Relaxed structures from a DFT study of Ru(C6H6)(tmm) adsorbed on Ru(0001) precovered with 10.1 O per nm²

They can include metastable forms and reference structures, such as a clean host or a free molecule. Learned potentials proposed many of the starting structures, and made any amorphous part.

A slab (C10H12O16Ru101, net moment 0.5 μB), relaxed in rev-vdW-DF2 with the first 50 atoms held:
139
Lattice="13.5531 0 0 -6.7765 11.7373 0 0 0 27.5" pbc="T T F"
Ru 0 1.565 6
Ru 2.711 1.565 6
Ru 5.421 1.565 6
Ru 8.132 1.565 6
Ru 10.842 1.565 6
Ru -1.355 3.912 6
Ru 1.355 3.912 6
Ru 4.066 3.912 6
Ru 6.777 3.912 6
Ru 9.487 3.912 6
Ru -2.711 6.26 6
Ru 0 6.26 6
Ru 2.711 6.26 6
Ru 5.421 6.26 6
Ru 8.132 6.26 6
Ru -4.066 8.607 6
Ru -1.355 8.607 6
Ru 1.355 8.607 6
Ru 4.066 8.607 6
Ru 6.776 8.607 6
Ru -5.421 10.955 6
Ru -2.711 10.955 6
Ru 0 10.955 6
Ru 2.711 10.955 6
Ru 5.421 10.955 6
Ru 1.355 0.782 8.138
Ru 4.066 0.782 8.138
Ru 6.777 0.782 8.138
Ru 9.487 0.782 8.138
Ru 12.198 0.782 8.138
Ru 0 3.13 8.138
Ru 2.711 3.13 8.138
Ru 5.421 3.13 8.138
Ru 8.132 3.13 8.138
Ru 10.843 3.13 8.138
Ru -1.355 5.477 8.138
Ru 1.355 5.477 8.138
Ru 4.066 5.477 8.138
Ru 6.777 5.477 8.138
Ru 9.487 5.477 8.138
Ru -2.711 7.825 8.138
Ru 0 7.825 8.138
Ru 2.711 7.825 8.138
Ru 5.421 7.825 8.138
Ru 8.132 7.825 8.138
Ru -4.066 10.172 8.138
Ru -1.355 10.172 8.138
Ru 1.355 10.172 8.138
Ru 4.066 10.172 8.138
Ru 6.777 10.172 8.138
Ru 5.426 1.552 10.245
Ru 9.485 3.929 10.239
Ru 8.134 6.26 10.248
Ru -1.34 8.606 10.245
Ru -5.428 10.949 10.248
Ru 0.013 1.56 10.3
Ru 2.719 1.575 10.257
Ru 8.133 1.577 10.261
Ru 10.835 1.567 10.297
Ru -1.359 3.905 10.27
Ru 1.376 3.925 10.25
Ru 4.056 3.909 10.311
Ru 6.789 3.909 10.311
Ru 5.425 6.25 10.256
Ru -2.718 6.27 10.312
Ru 0.013 6.255 10.267
Ru 2.702 6.254 10.271
Ru -4.06 8.607 10.25
Ru 1.356 8.588 10.31
Ru 4.069 8.616 10.272
Ru 6.783 8.612 10.345
Ru 2.729 10.945 10.26
Ru 5.413 10.928 10.251
Ru -2.711 10.958 10.309
Ru -0.001 10.967 10.282
Ru 1.383 0.76 12.405
Ru 4.103 0.758 12.439
Ru 6.733 0.768 12.434
Ru 9.459 0.763 12.41
Ru 12.19 0.892 12.448
Ru -0.084 3.075 12.442
Ru 2.686 3.142 12.421
Ru 10.941 3.117 12.449
Ru 5.425 3.177 12.392
Ru 8.163 3.153 12.419
Ru 6.746 5.438 12.421
Ru -1.389 5.51 12.37
Ru 9.543 5.456 12.42
Ru -2.714 7.842 12.428
Ru 2.688 7.816 12.446
Ru 8.138 7.83 12.423
Ru 0.019 7.874 12.437
Ru -4.076 10.175 12.417
Ru -1.329 10.229 12.381
Ru 1.331 10.16 12.363
Ru 6.773 10.183 12.44
Ru 4.093 5.417 12.467
Ru 1.343 5.47 12.483
Ru 5.456 7.824 12.457
Ru 4.067 10.182 12.476
O 2.733 1.563 13.647
O 8.116 1.57 13.639
O 8.143 6.226 13.633
O -0.109 6.274 13.647
O 5.421 1.651 13.668
O 1.294 3.851 13.661
O 9.569 3.901 13.674
O 2.727 6.242 13.688
O 5.451 6.215 13.703
O -4.051 8.607 13.682
O 4.07 8.593 13.668
O -1.324 8.727 13.651
O 2.611 10.926 13.659
O -5.418 10.958 13.687
O 5.44 11.042 13.661
O 12.193 2.353 13.842
H 4.458 7.435 16.339
H 8.811 7.38 16.291
C 7.875 7.936 16.307
C 5.409 7.968 16.327
C 7.879 9.351 16.306
H -4.723 9.884 16.312
C 6.669 10.087 16.341
H 6.617 6.159 16.389
C 6.63 7.249 16.364
C 5.434 9.384 16.387
H 4.498 9.942 16.43
H 6.684 11.176 16.352
Ru 6.688 8.661 18.098
H -4.515 8.952 19.595
C 8.07 9.456 19.588
H -5.456 10.546 19.617
C 6.924 7.358 19.84
H 7.869 6.815 19.883
C 5.684 9.461 19.868
H 5.668 10.55 19.932
H 6.03 6.77 20.06
C 6.922 8.77 20.116
H 4.74 8.96 20.089

A slab (C10H12O16Ru101, net moment 0.5 μB), relaxed in rev-vdW-DF2 with the first 50 atoms held:
139
Lattice="13.5531 0 0 -6.7765 11.7373 0 0 0 27.5" pbc="T T F"
Ru 0 1.565 6
Ru 2.711 1.565 6
Ru 5.421 1.565 6
Ru 8.132 1.565 6
Ru 10.842 1.565 6
Ru -1.355 3.912 6
Ru 1.355 3.912 6
Ru 4.066 3.912 6
Ru 6.777 3.912 6
Ru 9.487 3.912 6
Ru -2.711 6.26 6
Ru 0 6.26 6
Ru 2.711 6.26 6
Ru 5.421 6.26 6
Ru 8.132 6.26 6
Ru -4.066 8.607 6
Ru -1.355 8.607 6
Ru 1.355 8.607 6
Ru 4.066 8.607 6
Ru 6.776 8.607 6
Ru -5.421 10.955 6
Ru -2.711 10.955 6
Ru 0 10.955 6
Ru 2.711 10.955 6
Ru 5.421 10.955 6
Ru 1.355 0.782 8.138
Ru 4.066 0.782 8.138
Ru 6.777 0.782 8.138
Ru 9.487 0.782 8.138
Ru 12.198 0.782 8.138
Ru 0 3.13 8.138
Ru 2.711 3.13 8.138
Ru 5.421 3.13 8.138
Ru 8.132 3.13 8.138
Ru 10.843 3.13 8.138
Ru -1.355 5.477 8.138
Ru 1.355 5.477 8.138
Ru 4.066 5.477 8.138
Ru 6.777 5.477 8.138
Ru 9.487 5.477 8.138
Ru -2.711 7.825 8.138
Ru 0 7.825 8.138
Ru 2.711 7.825 8.138
Ru 5.421 7.825 8.138
Ru 8.132 7.825 8.138
Ru -4.066 10.172 8.138
Ru -1.355 10.172 8.138
Ru 1.355 10.172 8.138
Ru 4.066 10.172 8.138
Ru 6.777 10.172 8.138
Ru 5.426 1.553 10.245
Ru 9.486 3.928 10.238
Ru 8.133 6.259 10.245
Ru -4.059 8.608 10.247
Ru -1.34 8.606 10.245
Ru -5.428 10.95 10.247
Ru 5.411 10.928 10.25
Ru 0.013 1.56 10.302
Ru 2.718 1.575 10.258
Ru 8.133 1.576 10.261
Ru 10.836 1.566 10.298
Ru -1.359 3.905 10.27
Ru 1.376 3.925 10.25
Ru 4.055 3.909 10.312
Ru 6.789 3.909 10.311
Ru 5.424 6.248 10.255
Ru -2.717 6.271 10.311
Ru 0.012 6.255 10.268
Ru 2.702 6.254 10.272
Ru 1.357 8.588 10.312
Ru 4.067 8.617 10.272
Ru 6.783 8.612 10.343
Ru 2.729 10.945 10.261
Ru -2.711 10.958 10.309
Ru -0.001 10.967 10.283
Ru 1.382 0.757 12.409
Ru 4.103 0.757 12.439
Ru 6.733 0.769 12.435
Ru 9.459 0.764 12.41
Ru -0.084 3.075 12.443
Ru 2.686 3.142 12.421
Ru 10.942 3.116 12.448
Ru 5.425 3.177 12.393
Ru 8.163 3.153 12.416
Ru 6.744 5.44 12.421
Ru -1.389 5.511 12.372
Ru 9.54 5.457 12.414
Ru -2.715 7.844 12.428
Ru 8.141 7.829 12.414
Ru 0.019 7.873 12.438
Ru -4.078 10.176 12.417
Ru -1.329 10.228 12.381
Ru 1.33 10.159 12.364
Ru 6.774 10.186 12.436
Ru 12.191 0.89 12.454
Ru 4.094 5.418 12.47
Ru 1.342 5.47 12.484
Ru 2.69 7.818 12.451
Ru 5.454 7.823 12.451
Ru 4.07 10.18 12.481
O 2.734 1.563 13.646
O 8.115 1.572 13.64
O 8.14 6.231 13.631
O -0.11 6.273 13.649
O 5.421 1.651 13.669
O 1.294 3.851 13.661
O 9.568 3.901 13.672
O 2.727 6.241 13.687
O 5.453 6.22 13.709
O -4.056 8.608 13.681
O 4.078 8.591 13.674
O -1.324 8.726 13.653
O 2.61 10.927 13.654
O -5.419 10.951 13.695
O 5.444 11.036 13.664
O -1.361 2.355 13.841
H 6.836 8.535 14.943
H -3.377 6.423 15.267
H 8.353 4.694 15.687
C 6.932 8.47 16.027
H -4.952 9.856 16.104
H 5.436 6.907 16.205
C -3.323 6.554 16.349
H -2.494 7.165 16.711
C 6.145 7.536 16.746
C 7.945 9.21 16.687
C 8.471 4.904 16.751
C 9.67 5.549 17.211
Ru 8.276 7.042 17.21
H 7.936 4.244 17.435
C 8.096 9.105 18.095
C 6.258 7.449 18.164
C 9.593 5.967 18.585
H -4.68 9.667 18.61
H 5.639 6.751 18.726
C 7.245 8.221 18.819
H -3.162 6.588 18.995
H 9.055 5.34 19.298
H 7.393 8.099 19.892

A slab (C10H12O16Ru101), relaxed in rev-vdW-DF2 with the first 50 atoms held:
139
Lattice="13.5531 0 0 -6.7765 11.7373 0 0 0 27.5" pbc="T T F"
Ru 0 1.565 6
Ru 2.711 1.565 6
Ru 5.421 1.565 6
Ru 8.132 1.565 6
Ru 10.842 1.565 6
Ru -1.355 3.912 6
Ru 1.355 3.912 6
Ru 4.066 3.912 6
Ru 6.777 3.912 6
Ru 9.487 3.912 6
Ru -2.711 6.26 6
Ru 0 6.26 6
Ru 2.711 6.26 6
Ru 5.421 6.26 6
Ru 8.132 6.26 6
Ru -4.066 8.607 6
Ru -1.355 8.607 6
Ru 1.355 8.607 6
Ru 4.066 8.607 6
Ru 6.776 8.607 6
Ru -5.421 10.955 6
Ru -2.711 10.955 6
Ru 0 10.955 6
Ru 2.711 10.955 6
Ru 5.421 10.955 6
Ru 1.355 0.782 8.138
Ru 4.066 0.782 8.138
Ru 6.777 0.782 8.138
Ru 9.487 0.782 8.138
Ru 12.198 0.782 8.138
Ru 0 3.13 8.138
Ru 2.711 3.13 8.138
Ru 5.421 3.13 8.138
Ru 8.132 3.13 8.138
Ru 10.843 3.13 8.138
Ru -1.355 5.477 8.138
Ru 1.355 5.477 8.138
Ru 4.066 5.477 8.138
Ru 6.777 5.477 8.138
Ru 9.487 5.477 8.138
Ru -2.711 7.825 8.138
Ru 0 7.825 8.138
Ru 2.711 7.825 8.138
Ru 5.421 7.825 8.138
Ru 8.132 7.825 8.138
Ru -4.066 10.172 8.138
Ru -1.355 10.172 8.138
Ru 1.355 10.172 8.138
Ru 4.066 10.172 8.138
Ru 6.777 10.172 8.138
Ru 5.425 1.553 10.244
Ru 1.376 3.925 10.249
Ru 9.485 3.93 10.238
Ru 8.134 6.26 10.248
Ru -1.34 8.605 10.245
Ru -5.428 10.95 10.248
Ru 0.013 1.56 10.302
Ru 2.717 1.574 10.257
Ru 8.135 1.577 10.261
Ru 10.835 1.566 10.299
Ru -1.359 3.905 10.27
Ru 4.057 3.906 10.312
Ru 6.787 3.906 10.312
Ru 5.425 6.25 10.253
Ru -2.719 6.27 10.312
Ru 0.013 6.255 10.267
Ru 2.702 6.254 10.271
Ru -4.06 8.607 10.25
Ru 1.357 8.588 10.311
Ru 4.068 8.617 10.273
Ru 6.785 8.614 10.344
Ru 2.729 10.945 10.26
Ru 5.413 10.929 10.252
Ru -2.712 10.956 10.308
Ru -0.001 10.966 10.281
Ru 1.385 0.761 12.41
Ru 4.098 0.754 12.433
Ru 6.738 0.765 12.428
Ru 9.457 0.767 12.411
Ru -0.083 3.075 12.446
Ru 2.686 3.142 12.419
Ru 5.424 3.179 12.402
Ru 8.162 3.153 12.417
Ru 6.75 5.44 12.414
Ru -1.389 5.511 12.371
Ru 9.541 5.456 12.422
Ru -2.716 7.842 12.43
Ru 8.138 7.83 12.424
Ru 0.021 7.872 12.437
Ru -4.078 10.175 12.42
Ru -1.329 10.227 12.379
Ru 1.33 10.16 12.363
Ru 6.774 10.185 12.442
Ru 12.191 0.891 12.453
Ru 10.94 3.118 12.451
Ru 4.089 5.42 12.459
Ru 1.343 5.47 12.483
Ru 2.69 7.819 12.452
Ru 5.454 7.835 12.451
Ru 4.068 10.182 12.481
O 8.112 1.573 13.646
O 8.142 6.23 13.633
O -0.109 6.272 13.649
O -1.323 8.726 13.648
O 2.738 1.566 13.653
O 5.422 1.621 13.661
O 1.298 3.852 13.666
O 9.565 3.9 13.679
O 2.726 6.241 13.689
O 5.453 6.229 13.677
O -4.055 8.606 13.681
O 4.075 8.594 13.675
O 2.607 10.93 13.655
O -5.419 10.956 13.687
O 5.441 11.04 13.663
O -1.361 2.357 13.842
H 6.707 2.671 15.649
H 4.206 2.871 15.582
C 4.816 3.74 15.83
C 6.233 3.624 15.888
C 7.041 4.749 16.215
H 8.127 4.663 16.221
C 4.202 4.948 16.259
H 3.114 5.017 16.293
C 6.408 5.955 16.599
C 4.992 6.074 16.607
H 7.019 6.801 16.918
H 4.519 7.006 16.912
Ru 5.585 4.318 17.9
H 5.862 1.789 19.077
C 6.353 2.753 19.224
H 7.441 2.723 19.309
H 3.658 2.981 19.437
C 4.232 3.901 19.566
C 6.312 5.085 19.813
C 5.635 3.817 19.872
H 3.666 4.763 19.922
H 7.4 5.108 19.888
H 5.789 5.981 20.152

A slab (C10H12O16Ru101, net moment 0.4 μB), relaxed in rev-vdW-DF2 with the first 50 atoms held:
139
Lattice="13.5531 0 0 -6.7765 11.7373 0 0 0 27.5" pbc="T T F"
Ru 0 1.565 6
Ru 2.711 1.565 6
Ru 5.421 1.565 6
Ru 8.132 1.565 6
Ru 10.842 1.565 6
Ru -1.355 3.912 6
Ru 1.355 3.912 6
Ru 4.066 3.912 6
Ru 6.777 3.912 6
Ru 9.487 3.912 6
Ru -2.711 6.26 6
Ru 0 6.26 6
Ru 2.711 6.26 6
Ru 5.421 6.26 6
Ru 8.132 6.26 6
Ru -4.066 8.607 6
Ru -1.355 8.607 6
Ru 1.355 8.607 6
Ru 4.066 8.607 6
Ru 6.776 8.607 6
Ru -5.421 10.955 6
Ru -2.711 10.955 6
Ru 0 10.955 6
Ru 2.711 10.955 6
Ru 5.421 10.955 6
Ru 1.355 0.782 8.138
Ru 4.066 0.782 8.138
Ru 6.777 0.782 8.138
Ru 9.487 0.782 8.138
Ru 12.198 0.782 8.138
Ru 0 3.13 8.138
Ru 2.711 3.13 8.138
Ru 5.421 3.13 8.138
Ru 8.132 3.13 8.138
Ru 10.843 3.13 8.138
Ru -1.355 5.477 8.138
Ru 1.355 5.477 8.138
Ru 4.066 5.477 8.138
Ru 6.777 5.477 8.138
Ru 9.487 5.477 8.138
Ru -2.711 7.825 8.138
Ru 0 7.825 8.138
Ru 2.711 7.825 8.138
Ru 5.421 7.825 8.138
Ru 8.132 7.825 8.138
Ru -4.066 10.172 8.138
Ru -1.355 10.172 8.138
Ru 1.355 10.172 8.138
Ru 4.066 10.172 8.138
Ru 6.777 10.172 8.138
Ru 5.426 1.553 10.243
Ru 1.376 3.925 10.25
Ru 9.485 3.929 10.239
Ru 8.135 6.26 10.248
Ru -1.341 8.605 10.245
Ru -5.429 10.949 10.248
Ru 0.013 1.56 10.302
Ru 2.718 1.575 10.256
Ru 8.134 1.577 10.26
Ru 10.836 1.567 10.298
Ru -1.359 3.905 10.27
Ru 4.056 3.908 10.31
Ru 6.789 3.908 10.31
Ru -2.719 6.27 10.313
Ru 0.012 6.255 10.267
Ru 2.701 6.255 10.271
Ru 5.425 6.25 10.253
Ru -4.06 8.607 10.251
Ru 1.357 8.588 10.311
Ru 4.068 8.617 10.273
Ru 6.785 8.613 10.346
Ru 2.729 10.945 10.26
Ru 5.413 10.928 10.252
Ru -2.712 10.956 10.309
Ru -0.001 10.965 10.281
Ru 1.384 0.76 12.409
Ru 4.096 0.755 12.432
Ru 6.74 0.765 12.426
Ru 9.458 0.765 12.409
Ru -0.083 3.075 12.445
Ru 2.687 3.141 12.419
Ru 5.425 3.182 12.393
Ru 8.162 3.152 12.418
Ru 6.746 5.442 12.415
Ru -1.389 5.51 12.372
Ru 9.541 5.455 12.423
Ru -2.715 7.842 12.43
Ru 8.137 7.828 12.425
Ru 0.02 7.873 12.437
Ru -4.078 10.175 12.42
Ru -1.329 10.227 12.38
Ru 1.33 10.16 12.363
Ru 6.774 10.185 12.443
Ru 12.191 0.891 12.453
Ru 10.94 3.117 12.451
Ru 4.093 5.421 12.459
Ru 1.343 5.469 12.485
Ru 2.69 7.817 12.451
Ru 5.456 7.831 12.455
Ru 4.068 10.182 12.481
O 5.423 1.639 13.647
O 8.114 1.569 13.645
O 8.138 6.224 13.636
O -0.109 6.272 13.648
O -1.322 8.727 13.649
O 2.736 1.564 13.652
O 1.298 3.85 13.666
O 9.565 3.898 13.68
O 2.73 6.237 13.689
O 5.453 6.229 13.695
O -4.055 8.606 13.68
O 4.074 8.594 13.671
O 2.607 10.93 13.656
O -5.419 10.956 13.688
O 5.441 11.04 13.663
O -1.361 2.356 13.842
H 4.126 5.021 15.73
H 6.635 5.174 15.757
C 4.725 4.134 15.932
C 6.149 4.218 15.955
C 4.104 2.901 16.25
C 6.936 3.061 16.192
H 8.024 3.128 16.182
H 3.016 2.845 16.288
C 4.876 1.752 16.559
C 6.295 1.852 16.566
H 4.387 0.814 16.818
H 6.897 0.982 16.83
Ru 5.503 3.43 17.94
H 5.258 5.989 19.102
H 3.291 4.532 19.259
C 5.886 5.115 19.282
H 6.949 5.317 19.424
C 3.957 3.691 19.459
H 3.476 2.757 19.755
C 6.132 2.779 19.931
C 5.301 3.954 19.896
H 7.205 2.89 20.102
H 5.695 1.836 20.263

A slab (C10H12O16Ru101), relaxed in rev-vdW-DF2 with the first 50 atoms held:
139
Lattice="13.5531 0 0 -6.7765 11.7373 0 0 0 27.5" pbc="T T F"
Ru 0 1.565 6
Ru 2.711 1.565 6
Ru 5.421 1.565 6
Ru 8.132 1.565 6
Ru 10.842 1.565 6
Ru -1.355 3.912 6
Ru 1.355 3.912 6
Ru 4.066 3.912 6
Ru 6.777 3.912 6
Ru 9.487 3.912 6
Ru -2.711 6.26 6
Ru 0 6.26 6
Ru 2.711 6.26 6
Ru 5.421 6.26 6
Ru 8.132 6.26 6
Ru -4.066 8.607 6
Ru -1.355 8.607 6
Ru 1.355 8.607 6
Ru 4.066 8.607 6
Ru 6.776 8.607 6
Ru -5.421 10.955 6
Ru -2.711 10.955 6
Ru 0 10.955 6
Ru 2.711 10.955 6
Ru 5.421 10.955 6
Ru 1.355 0.782 8.138
Ru 4.066 0.782 8.138
Ru 6.777 0.782 8.138
Ru 9.487 0.782 8.138
Ru 12.198 0.782 8.138
Ru 0 3.13 8.138
Ru 2.711 3.13 8.138
Ru 5.421 3.13 8.138
Ru 8.132 3.13 8.138
Ru 10.843 3.13 8.138
Ru -1.355 5.477 8.138
Ru 1.355 5.477 8.138
Ru 4.066 5.477 8.138
Ru 6.777 5.477 8.138
Ru 9.487 5.477 8.138
Ru -2.711 7.825 8.138
Ru 0 7.825 8.138
Ru 2.711 7.825 8.138
Ru 5.421 7.825 8.138
Ru 8.132 7.825 8.138
Ru -4.066 10.172 8.138
Ru -1.355 10.172 8.138
Ru 1.355 10.172 8.138
Ru 4.066 10.172 8.138
Ru 6.777 10.172 8.138
Ru 10.857 1.56 10.241
Ru 6.779 3.914 10.245
Ru 9.491 3.911 10.248
Ru -2.707 6.26 10.247
Ru 5.43 6.264 10.249
Ru 1.358 8.615 10.241
Ru 6.773 8.604 10.242
Ru 0.016 10.952 10.244
Ru -0.002 1.554 10.255
Ru 2.721 1.556 10.269
Ru 5.416 1.559 10.265
Ru 8.128 1.573 10.3
Ru -1.356 3.907 10.341
Ru 1.359 3.921 10.269
Ru 4.069 3.91 10.339
Ru 0.005 6.249 10.265
Ru 2.707 6.249 10.263
Ru 8.134 6.258 10.34
Ru -4.064 8.601 10.25
Ru -1.355 8.611 10.343
Ru 4.075 8.598 10.298
Ru 2.701 10.944 10.269
Ru -5.41 10.956 10.31
Ru -2.707 10.962 10.262
Ru 5.43 10.963 10.273
Ru 9.462 0.756 12.346
Ru 12.217 0.74 12.401
Ru 6.848 0.779 12.441
Ru 5.424 3.136 12.425
Ru 8.123 3.137 12.42
Ru 10.837 3.129 12.425
Ru -1.351 5.469 12.434
Ru 4.082 5.477 12.428
Ru 6.791 5.48 12.427
Ru 9.479 5.47 12.434
Ru -2.711 7.824 12.426
Ru -0.031 7.829 12.437
Ru 2.737 7.839 12.398
Ru 5.415 7.845 12.412
Ru 8.13 7.821 12.429
Ru -4.05 10.177 12.423
Ru 1.38 10.206 12.411
Ru 4.075 10.158 12.382
Ru 6.765 10.206 12.374
Ru 1.326 0.729 12.461
Ru 4.046 0.785 12.489
Ru -0.028 3.14 12.461
Ru 2.728 3.139 12.468
Ru 1.355 5.447 12.496
Ru -1.341 10.151 12.451
O 10.783 1.473 13.625
O 1.383 8.643 13.635
O 6.753 8.703 13.646
O -0.046 1.524 13.688
O 2.68 1.558 13.694
O 5.474 1.593 13.662
O 1.353 3.884 13.713
O 6.777 3.919 13.685
O 9.489 3.892 13.688
O -2.716 6.253 13.672
O -0.042 6.268 13.69
O 2.771 6.284 13.67
O 5.441 6.284 13.67
O -4.076 8.604 13.669
O -2.714 10.909 13.692
O 0.069 10.961 13.698
H 3.564 11.127 14.535
C 3.926 10.033 14.582
H 3.11 9.32 14.728
H 12.772 0.035 15.136
H 8.231 1.18 15.422
C 4.952 9.912 15.637
C 5.736 11.07 15.928
H 10.236 2.464 16.161
C 8.729 0.907 16.355
H 3.794 8.35 16.613
Ru 3.638 11.202 16.56
H 0.6 10.973 16.737
C 9.869 1.638 16.771
C 4.512 9.157 16.763
H 6.429 11.029 16.771
C 1.463 11.529 17.103
H 5.166 9.074 17.633
C 10.6 1.18 17.903
H 11.531 1.673 18.185
C 2.182 11.095 18.235
C 10.15 0.046 18.639
H 1.869 10.198 18.768
H 3.955 11.418 19.484
